Computed values

* Mn2NiTlO6 [Immm, no. 71]: DFT-r2SCAN formation energy -1.48 eV/atom
* Mn2LiF5 [I41/amd, no. 141]: r²SCAN+U formation energy -2.92 eV/atom
* BaPbCu2O4 [I4mm]: DFT-HSE06 formation energy -1.20 eV/atom
* potassium isocyanate (KOCN) [P4mm, no. 99]: DFT-r2SCAN formation energy -1.07 eV/atom